DFT results

r²SCAN run on double perovskite Ba2ScNbO6 (Fm-3m) finished: mass per unit volume = 6.04 g/cc, decomposition energy ΔEd (compound minus competing phases) = -88 meV per atom, cohesive energy = 6.58 eV per atom